Computed values

* SrZrF6 (Fm-3m, #225): DFT-PBEsol Hill-averaged shear modulus G_H 18.98 GPa, Young's modulus (Voigt–Reuss–Hill average) 50.65 GPa, second-order elastic constant C11 134.7 GPa, second-order elastic constant C12 9.16 GPa, second-order elastic constant C44 5.93 GPa
* SnZn3SSe3 (Pmm2): DFT-HSE06 calculated smallest valence-to-conduction band gap at the same k-point 1.675 eV
* In4PBi3 (P-43m, #215): HISS calculated bandgap energy 0.0 eV
* Ru2Al3 (P-3m1, #164): DFT-PBEsol electronic DOS in a window of about ±0.2 eV centered on the Fermi energy 0.374 states/eV per atom